{"compound": "non-crystalline InGaZnO4 formed by cooling at 270 kelvin per picosecond", "system": "O atom (bonded to 2 Ga and 1 Zn; 3.02 Å from the defect) at an O vacancy holding one H (charge +1; as H on metal; the missing O was bonded to 2 In and 2 Ga; nearest metals Ga at 1.8 Å, In at 2.1 Å, Ga at 2.3 Å, In at 2.5 Å and In at 3.6 Å)", "method": "LAK on r2SCAN geometries", "remark": "such values missed their lab check; a learned potential made the glass", "¹⁷O quadrupolar coupling constant C_Q [MHz]": 4.80}